First-principles data

When H2 adsorbed on methylated amorphous SiO2 (a model of SiOCH), with 2.8 Si-CH3 and 1.4 OH per nm², carrying the product of C-H* + RuO4 → C-(RuO4·H)* (in-plane cell area 1.45 nm², pressure of the gas 10 Pa) is calculated with transition-state theory on HSE06-D3(BJ)//r²SCAN+rVV10 (remark: not checked against measurements; one patch of a glass that a learned potential made; the slab may have a lower form), the log10 of the equilibrium fractional coverage by the intact molecule at 250 °C, ignoring reactions is -8.0.
We ran transition-state theory on HSE06-D3(BJ)//r²SCAN+rVV10 on tetrakis(dimethylamido)hafnium adsorbed on a full inhibitor layer of (dimethylamino)trimethylsilane (bound by SiMe3(NMe2) + H* → SiC3H9* + C2H7N; 3.0 per nm²) on hydroxylated monoclinic ZrO2(-111), with 4.5 bridging OH per nm² (1.33 nm² cell, gas at 10 Pa) (remark: not checked against measurements; with estimated vibrations) and found that its log10 of the equilibrium fractional coverage by the intact molecule at 250 °C, ignoring reactions is -8.6.
When tetrakis(dimethylamido)titanium adsorbed on bare Co(0001) surface (in-plane cell area 0.84 nm², pressure of the gas 10 Pa) is calculated with transition-state theory on rev-vdW-DF2//r²SCAN+rVV10 (remark: this method missed its lab check on desorption; crowded by its periodic images), the log10 of the equilibrium fractional coverage by the intact molecule at 250 °C, ignoring reactions is -1.8.
When MoO2Br2 adsorbed on a full inhibitor layer of aniline (bound by aniline + OH* → C6H6N* + H2O; 4.5 per nm²), less one molecule per cell, on a-Al2O3 (7.2 OH/nm²) (in-plane cell area 1.11 nm², pressure of the gas 10 Pa) is calculated with transition-state theory on r²SCAN+rVV10 (remark: not checked against measurements; one patch of a glass that a learned potential made; the slab has a lower form; with estimated vibrations), the log10 of the equilibrium fractional coverage by the intact molecule at 400 °C, ignoring reactions is -8.4.
We ran transition-state theory on optB88-vdW//r²SCAN+rVV10 on MoO2Cl2 adsorbed on a full inhibitor layer of trimethylamine (bound by NMe3 → C3H8N* + ½ H2; 3.3 per nm²) on bare Mo(110) surface (in-plane cell area 1.54 nm², pressure of the gas 10 Pa) (remark: not checked against measurements; with estimated vibrations) and found that its log10 of the equilibrium fractional coverage by the intact molecule at 400 °C, ignoring reactions is 0.0.
When tetrakis(dimethylamido)hafnium adsorbed on a full inhibitor layer of methoxytrimethylsilane (bound by SiMe3(OMe) → SiC4H11O* + ½ H2; 2.5 per nm²), less one molecule per cell, on bare Ru(0001) (1.57 nm² cell, gas at 10 Pa) is calculated with transition-state theory on optB88-vdW//r²SCAN+rVV10 (remark: not checked against measurements; with estimated vibrations), the log10 of the equilibrium fractional coverage by the intact molecule at 250 °C, ignoring reactions is -7.8.
When bis(ethylcyclopentadienyl)ruthenium adsorbed on a full inhibitor layer of acetic acid (bound by AcOH + NH2* → C2H3O2* + NH3; 4.3 per nm²), less one molecule per cell, on amorphous Si3N4 with 4.3 NH2 and 4.3 NH per nm² (1.16 nm² cell, gas at 10 Pa) is calculated with transition-state theory on optB88-vdW//r²SCAN+rVV10 (remark: not checked against measurements; one patch of a glass that a learned potential made; the slab has a lower form; with estimated vibrations), the log10 of the equilibrium fractional coverage by the intact molecule at 250 °C, ignoring reactions is -4.1.
We ran transition-state theory on r²SCAN+rVV10 on MoO2Cl2 adsorbed on a full inhibitor layer of (dimethylamino)trimethylsilane (bound by SiMe3(NMe2) → SiC5H14N* + ½ H2; 1.8 per nm²), less one molecule per cell, on bare Pt(111) surface (in-plane cell area 1.67 nm², pressure of the gas 10 Pa) (remark: not checked against measurements; with estimated vibrations) and found that its log10 of the equilibrium fractional coverage by the intact molecule at 400 °C, ignoring reactions is -1.5.
When MoF6 adsorbed on Cu2O(100) with 5.6 bridging OH/nm² (model of native copper oxide) (in-plane cell area 1.43 nm², pressure of the gas 10 Pa) is calculated with transition-state theory on HSE06-D3(BJ)//r²SCAN+rVV10 (remark: not checked against measurements; a structure isn't fully relaxed; an electron probably moves on adsorption; its electronic state is in doubt; the adsorbed molecule is an ion), the log10 of the equilibrium fractional coverage by the intact molecule at 250 °C, ignoring reactions is 0.0.
When bis(ethylcyclopentadienyl)ruthenium adsorbed on a full inhibitor layer of (dimethylamino)trimethylsilane (bound by SiMe3(NMe2) + H* → SiC3H9* + C2H7N; 2.7 per nm²) on a-WO3 with 4.1 OH/nm² (W native oxide model) (in-plane cell area 1.46 nm², pressure of the gas 10 Pa) is calculated with transition-state theory on HSE06-D3(BJ)//r²SCAN+rVV10 (remark: not checked against measurements; one patch of a glass that a learned potential made; with estimated vibrations), the log10 of the equilibrium fractional coverage by the intact molecule at 250 °C, ignoring reactions is -8.0.
We ran transition-state theory on optB88-vdW//r²SCAN+rVV10 on trichloro(cyclopentadienyl)hafnium adsorbed on a full inhibitor layer of aniline (bound by aniline → C6H6N* + ½ H2; 2.0 per nm²), less one molecule per cell, on bare W(110) surface (in-plane cell area 1.48 nm², pressure of the gas 10 Pa) (remark: not checked against measurements; with estimated vibrations) and found that its log10 of the equilibrium fractional coverage by the intact molecule at 250 °C, ignoring reactions is 0.0.
When trimethylaluminium adsorbed on a-HfO2 (6.7 OH/nm²) (in-plane cell area 1.19 nm², pressure of the gas 10 Pa) is calculated with transition-state theory on ωB97M-V//r²SCAN+rVV10 (remark: not checked against measurements; one patch of a glass that a learned potential made), the log10 of the equilibrium fractional coverage by the intact molecule at 250 °C, ignoring reactions is 0.0.
When tricarbonyl(trimethylenemethane)ruthenium adsorbed on a full inhibitor layer of methanesulfonic acid (bound by MeSO3H → CH3SO3* + ½ H2; 5.4 per nm²) on bare Cu(111) (1.48 nm² cell, gas at 10 Pa) is calculated with transition-state theory on optB88-vdW//r²SCAN+rVV10 (remark: not checked against measurements; the reference layer relaxed to a lower form; with estimated vibrations), the log10 of the equilibrium fractional coverage by the intact molecule at 250 °C, ignoring reactions is -8.7.
When chlorotrimethylsilane adsorbed on TiN(100) (clean surface) (in-plane cell area 1.16 nm², pressure of the gas 10 Pa) is calculated with transition-state theory on r²SCAN+rVV10 (remark: not checked against measurements; its electronic state is in doubt), the log10 of the equilibrium fractional coverage by the intact molecule at 250 °C, ignoring reactions is -6.0.
We ran transition-state theory on optB88-vdW//r²SCAN+rVV10 on tricarbonyl(2,3-dimethylbutadiene)ruthenium adsorbed on bare (001) face of TiSi2 in the C54 structure (Strukturbericht notation) (in-plane cell area 1.57 nm², pressure of the gas 10 Pa) (remark: not checked against measurements; the slab has a lower form) and found that its log10 of the equilibrium fractional coverage by the intact molecule at 250 °C, ignoring reactions is 0.0.
When H2 adsorbed on bare Ir(111) surface (in-plane cell area 1.02 nm², pressure of the gas 10 Pa) is calculated with transition-state theory on optB88-vdW//r²SCAN+rVV10 (remark: not checked against measurements), the log10 of the equilibrium fractional coverage by the intact molecule at 250 °C, ignoring reactions is -6.1.
We ran transition-state theory on optB88-vdW//r²SCAN+rVV10 on tricarbonyl(trimethylenemethane)ruthenium adsorbed on a full inhibitor layer of 3-hexyne (bound by hexyne + H* → C6H11*; 2.7 per nm²), less one molecule per cell, on a-TiO2 (4.1 OH/nm²) (in-plane cell area 1.46 nm², pressure of the gas 10 Pa) (remark: not checked against measurements; one patch of a glass that a learned potential made; with estimated vibrations) and found that its log10 of the equilibrium fractional coverage by the intact molecule at 250 °C, ignoring reactions is -5.8.
We ran transition-state theory on ωB97M-V//r²SCAN+rVV10 on butanal adsorbed on amorphous MoO3, OH coverage 4.1 nm⁻² (native MoOx model) (in-plane cell area 1.46 nm², pressure of the gas 10 Pa) (remark: not checked against measurements; one patch of a glass that a learned potential made) and found that its log10 of the equilibrium fractional coverage by the intact molecule at 250 °C, ignoring reactions is -4.8.